{"formula": "MeOH adsorbed on Si0.5Ge0.5(100)-(2×1), with one Cl on each dimer atom", "case": "molecular adsorption, coverage 0.82 nm⁻²", "xc": "RPBE-D3//r2SCAN+rVV10", "remark": "not checked against measurements; one random arrangement of the alloy", "adsorption energy (negative if bound) [eV]": -0.18}
{"formula": "clean W(110)", "case": "O atom (in CO; bonded to C, and to 2 W of the surface) of reacted W(CO)6 (split into C5O5W (on W) and CO (on W)), coverage 0.88 × 10¹⁴ cm⁻²", "xc": "r2SCAN+rVV10", "remark": "other products may be lower", "bond length O-C [Å]": 1.26, "shortest bond length O-W (to the surface) [Å]": 2.34, "longest bond length O-W (to the surface) [Å]": 2.43, "height above the adsorbate-free surface's top heavy atom [Å]": 2.0}
{"formula": "cyclo[C(C)CCCCHCH] adsorbed on Ru(10-15)", "xc": "rev-vdW-DF2", "remark": "this method missed its lab check", "formation energy (against CH4(g) and H2(g)) [eV]": 7.83}
{"formula": "hydroxylated (0001) surface of α-quartz SiO2 (geminal silanols, 9.7 OH/nm²)", "case": "ordered monolayer of the silanetriol C11H26O4Si (O-H* + R-Si(OH)3 → O-Si(OH)2R* + H2O, R = 11-hydroxyundecyl)", "xc": "r2SCAN+rVV10 on rev-vdW-DF2 geometries", "remark": "this kind of calculation missed its lab check; the silanes aren't cross-linked; at one density or more, includes a rearrangement of the surface", "packing density with the lowest energy per molecule (out of 3.25 and 4.87) [molecules/nm²]": 4.87}
{"formula": "a-InGaZnO4 (cooling rate 270 K/ps)", "case": "O atom (bonded to 1 In and 2 Ga; 3.73 Å from the defect) at an O vacancy (charge +2; the missing O was bonded to 1 In and 2 Zn; nearest metals Zn at 1.9 Å, Zn at 2.3 Å, In at 2.4 Å, Zn at 3.3 Å and In at 3.3 Å)", "xc": "HSE06 on r2SCAN geometries", "remark": "such values missed their lab check; a learned potential made the glass", "quadrupole coupling C_Q of ¹⁷O [MHz]": 3.62}
{"formula": "bilayer of H-MoSTe (S-Mo-Te from the bottom) on WSe2 sliding from AbA BcB to AbA CaC stacking", "case": "stacking listed bottom to top, anions in uppercase, layers strained to a common in-plane lattice constant", "xc": "optB86b-vdW", "remark": "not checked against measurements", "lattice constant [Å]": 3.317, "change in the electrostatic potential step (vacuum above minus below) [mV]": 143.5, "switchable 2D polarization (half the magnitude of the change in the vertical dipole per area) [pC/m]": 0.635}
{"formula": "gas-phase reaction SbH2(vinyl) → SbH3 + C2H2", "xc": "ωB97M(2)//PBE0-D3(BJ)", "remark": "not checked against measurements", "reaction enthalpy at 298 K [kJ/mol]": 145.9}
{"formula": "a-InGaO (In:Ga = 3:1)", "case": "O atom (bonded to 3 In and 1 Ga at 1.82 to 2.28 Å), melt-quench model no. 2, without defects", "xc": "r2SCAN with semicore states", "remark": "such values missed their lab check; a learned potential made the glass", "quadrupole coupling C_Q of ¹⁷O [MHz]": 2.75}
{"formula": "polar Pca2₁ ZrO2 with cation-site fractions of 3.12% Gd and 3.12% Nb", "case": "cell and ions relaxed to zero stress, single Zr30GdNbO64 SQS cell, single-domain state, 1 along the long axis, 3 along P measured from the fluorite phase", "xc": "HSE06 hybrid DFT", "remark": "not checked against measurements", "elastic constant C44 [GPa]": 87, "elastic constant C55 [GPa]": 79, "elastic constant C66 [GPa]": 118}
{"formula": "free pair of neutral aluminum and rubidium atoms", "case": "μ < 0 if Rb is δ−, lowest-energy electronic solution found", "xc": "scalar-relativistic r2SCAN", "dipole moment (1.8 Å apart) [D]": 7.07, "dipole moment (2 Å apart) [D]": 7.19, "dipole moment (2.2 Å apart) [D]": 7.30, "dipole moment (2.4 Å apart) [D]": 7.51, "dipole moment (2.6 Å apart) [D]": 7.88, "dipole moment (2.8 Å apart) [D]": 8.42}
{"formula": "reaction ZrF(OH)3(g) + e⁻ → ZrF(OH)2⁻(g) + OH(g)", "xc": "ωB97M-V//ωB97X-D3(BJ)", "remark": "not checked against measurements", "thermochemical threshold energy at 0 K [eV]": 4.98}
{"formula": "a-InGaO (In:Ga = 1:5)", "case": "Ga atom (bonded to 4 O; 2.48 Å from the defect) at interstitial H (charge +1; as a hydroxyl; nearest metals Ga at 2.4 Å, Ga at 2.5 Å, In at 2.5 Å, Ga at 2.8 Å and Ga at 2.9 Å)", "xc": "LAK on r2SCAN geometries", "remark": "such values missed their lab check; a learned potential made the glass", "quadrupole coupling C_Q of ⁷¹Ga [MHz]": -13.2}
{"formula": "thermal ALD of NiSi on Ni/Si-terminated NiSi(111) from Ni(CH2CHCH2)Cp, then SiCl4, then H2", "case": "doses: 10 Pa for 2 s then 100 Pa for 10 s then 100 Pa for 10 s, with 5 s purges", "xc": "a mean-field microkinetic model on rev-vdW-DF2 (worse than guessing on published processes)", "remark": "this model missed its lab check; the model has no sink for the precursor's carbon, so any that stays limits growth; no growth of NiSi, with solid C favoured; that may be false, as this functional puts deposition too far uphill; not yet steady", "net Ni growth per cycle (100 °C) [atoms/nm²]": 0.00, "net Si growth per cycle (100 °C) [atoms/nm²]": 0.00, "net Ni growth per cycle (200 °C) [atoms/nm²]": 0.053, "net Si growth per cycle (200 °C) [atoms/nm²]": 0.026, "net Ni growth per cycle (300 °C) [atoms/nm²]": 0.026, "net Si growth per cycle (300 °C) [atoms/nm²]": 0.013}
{"formula": "nitrogen-doped 2H-WS2 (P63/mmc) at a doping level of 5.7×10²⁰ atoms/cm³ (1.56% S-site substitution)", "case": "bulk layered material, ordered neutral dopants, lattice constants fixed at pristine r2SCAN+rVV10 values, SOC neglected", "xc": "r2SCAN on r2SCAN+rVV10 geometries", "remark": "not checked against measurements", "number of free holes per dopant": 1}
{"formula": "an extra Sr atom in organosilicate glass (SiCOH) with two methyl groups to three Si", "case": "charge +1, Fermi level at mid-gap, mean over cells' lowest sites", "xc": "r2SCAN meta-GGA", "remark": "not checked against measurements; the glass is a bond-switching model", "solution energy (against bulk Sr) [eV]": -0.37, "solution energy (against a free Sr atom) [eV]": -2.20}
{"formula": "gaseous RuF5⁻", "case": "quintet, anion of: ruthenium pentafluoride", "xc": "B2GP-PLYP-D3(BJ)//ωB97X-D3(BJ)", "remark": "a ground state's spin is unsure", "electronic energy of the triplet relative to the quintet [eV]": 0.18}